Simulation summary

formula, space group, system, method, remark, mass-weighted displacement ΔQ between the charge states (+1/0) [amu^½ Å], largest displacement of an atom between the charge states (+1/0) [Å]
monoclinic hafnium dioxide, "P2_1/c, monoclinic", "substitutional cobalt on the hafnium site, net spin 4 μB at charge +1 and 5 μB at charge 0, in a metastable form at charge +1", HISS, the same atoms are lower as another defect; may be a broken-symmetry spin state, 3.57, 0.17